| Crystal | Space group | Method | Bulk modulus K [GPa] |
|---|---|---|---|
| Sr2NiPt3Ga4 | P-4m2 | DFT (r2SCAN) | 102 |